Calculated properties

compound; symmetry; theory; permittivity at 633 nm (ε1); permittivity at 633 nm (ε2)
AlNb4C2As; P-6m2; r²SCAN; 6.1; 23
SnMn4Ti; F-43m; r²SCAN; -8.0; 30